First-principles data

When the (021) surface of Ti5NbC3 (C2/m) is calculated with r2SCAN+rVV10, the surface energy is 2.99 J/m2.

We ran r2SCAN meta-GGA on the (001) surface of Ti5ON4 (Immm) and found that its surface energy is 1.83 J/m2.

We ran r2SCAN meta-GGA on a (001) slab of PtTi2 (I4/mmm, #139) and found that its surface energy is 2.18 J/m2.

We ran r2SCAN meta-GGA on a (111) slab of Mo8W2Nb (C2/m, #12) and found that its surface energy is 3.34 J/m2.

When a (321) slab of SnNiZr10Sb4 (I422, #97) (no spin) is calculated with r2SCAN meta-GGA, the surface energy is 1.61 J/m2.

When a (321) slab of In7Pd8Zr (Pm-3m, #221) is calculated with r2SCAN meta-GGA, the surface energy is 1.10 J/m2.

We ran r2SCAN+rVV10 on the (31-1) surface of alpha-CF4 (C2/c) and found that its surface energy is 0.10 J/m2.

We ran r2SCAN meta-GGA on a (001) slab of CrCs2O4 (Pnma, #62) (no spin) and found that its surface energy is 0.20 J/m2.